HSE06 gives InAl2P2Bi [Cm] a calculated band gap of 1.13 eV.

LDA predicts that BiSbTe3 [P2/m] has a bulk modulus of 40 GPa.

vdW-DF3-opt2 gives the Zr-Hf-Sn compound ZrHfSn [P4/nmm] a density of states within about 0.2 eV of the Fermi level of 0.756 states/eV per atom.

r2SCAN+SOC predicts that ZnMgCdSSe2 [Cc] (+1.5% uniaxial strain along [010], other dimensions held) has a calculated band gap of 2.01 eV.

PBEsol gives NbZnCu4 [F-43m] a lowest optical phonon at the zone centre (negative if imaginary) of 75.08 cm⁻¹, an electron-phonon coupling constant λ of 0.389 and an electrons' mean free path at 300 K of 3.443 nm.

PBEsol predicts that B4PAsSb2 [R3m] (+0.5% uniaxial strain along [11-20]) has an energy relative to the unstrained cell of 0.293 meV/atom and a uniaxial stress, positive in tension of 1.236 GPa.

PBEsol gives HfTa3C2As2 [P3m1] a formation energy of -0.79 eV per atom.

r2SCAN+D3(BJ) predicts that hafnium zirconium titanium selenide (HfZrTiSe6) [P312] (remark: without LO-TO splitting) has a highest zone-center phonon frequency of 261 cm⁻¹.